4H polytype SiC(11$\bar{2}$0), adsorbed O coverage 0.9 nm⁻² on the initially clean surface, removal of one surface atom as Si(g), A = 1.07 nm² per surface cell
functional: r2SCAN+rVV10
remark: not checked against measurements; a rebuilt layer, which a real surface needn't reach; an upper bound; this coverage is unstable against its neighbours, or a lower structure was missed
removal energy (at the easiest site found, with any ligands taken from the surface): 7.66 eV

Ir in No. 225, (430)-oriented surface, vicinal to (110), no surface reconstruction
functional: LDA on rescaled PBEsol geometries
remark: not checked against measurements
work function: 5.26 eV
observed: Ir (fcc, Fm-3m): work function 5.27 eV

the gas-phase dissociative electron attachment e⁻ + Ge(hmds)2 → Ge(hmds) + hmds⁻, hmds: bis(trimethylsilyl)amido
functional: ωB97M-V//ωB97X-D3(BJ)
remark: not checked against measurements
thermochemical threshold energy at 0 K: 1.00 eV

TiB$_2$ in No. 191, Be replacing B
functional: PBEsol on r2SCAN geometries
remark: not checked against measurements; may not be converged with the cell's size
solution energy (against bulk Be and bulk B): 1.40 eV